{"formula": "CaZrTcH6", "sg": "F-43m", "xc": "PBEsol", "volume [Å³/atom]": 8.9}